At the r²SCAN level, θ-CuAl2(001) (Al-terminated)/WC-type TaN(0001) (Ta-terminated) CSL interface with Co in place of Cu (area per solute 1.08 nm², supercell with 3:15 surface cells, rotation angle 15°, in-plane strains in TaN of 0.1% and -3.7%) (remark: not checked against measurements; an idealized interface, with no sites tried inside the TaN; the host has moments that may be an artifact; the conductor would break within itself first; the fracture surfaces are metastable) shows a free-surface segregation energy from a substitutional site in bulk CuAl2 (negative if bound) (solute on the CuAl2 fracture surface) of -0.24 eV.